Calculated properties

chalcopyrite zinc tin arsenide by BLYP → stiffness matrix element C33 70.9 GPa, stiffness matrix element C44 36.4 GPa, stiffness matrix element C66 36.3 GPa
bütschliite K2CaC2O6 by PBE → stiffness matrix element C33 43.3 GPa, stiffness matrix element C44 12.6 GPa, stiffness matrix element C66 37.3 GPa